| Crystal | Symmetry | System | Theory | DOS within ~0.4 eV of EF [states/eV per atom] |
|---|---|---|---|---|
| C3Hf2Zr | P-3m1, #164 | neutral Zr_Hf center, 24-atom simulation cell | PBEsol | 0.148 |
| HfN2W | P3, #143 | neutral V_W center (site 3 of 3), 36-atom simulation cell | PBE | 0.228 |
| SnSi5C3Ge3 | P1 | - | PBEsol | 0.111 |
| CuMgSn | F-43m, #216 | Li_Mg center, substitution level 1/8 | AM05 | 0.345 |